DFT results

alpha-MnB<sub>2</sub>O<sub>4</sub> was studied in r²SCAN+U, where its average volume per atom equals 8.3 Å³ per atom.

Within r2SCAN, Rb<sub>4</sub>MgCdPb<sub>2</sub> (C2/m) is found to have a mean phonon frequency of 72 cm⁻¹, a T<sub>D</sub> derived from the average phonon frequency of 138 K, a largest frequency gap in the phonon band structure of 120 cm⁻¹, an energy of zero-point lattice vibrations of 13.3 meV atom⁻¹ and a specific heat at constant volume at 298 K of 0.220 J/g·K.

Cu<sub>2</sub>MgSiSe<sub>3</sub>S (Cm) was studied in r2SCAN, where its Si–S nearest-neighbor distance equals 2.16 angstrom, its Cu–S nearest-neighbor distance equals 2.27 angstrom, its Si–Se nearest-neighbor distance equals 2.29 angstrom and its Mg–S nearest-neighbor distance equals 2.48 angstrom.

GaVO<sub>4</sub> (C2/m) was studied in r2SCAN, where its total (electronic + ionic) dielectric constant equals 36.9.